DFT results

Formula  Space group  Functional  Energy of mixing from SiC and GeC in the F-43m structure [meV/atom]
SiGe3C4  P-43m  AM05  5.359
SiGeC2  P-4m2  GFN1-xTB (tight binding)  -76.67